VNIBr3 in P-1 by rVV10 → Hill-averaged shear modulus GH 5.15 GPa, E_VRH 13.99 GPa, Poisson's ratio νH in the Hill approximation 0.358
Ta6CuSn in Pm-3 by SevenNet-0 (machine-learned potential) → Hill-averaged shear modulus GH 54.20 GPa, E_VRH 149.3 GPa, elastic constant C11 281.2 GPa, elastic constant C12 162.6 GPa, elastic constant C44 51.05 GPa, Poisson's ratio νH in the Hill approximation 0.377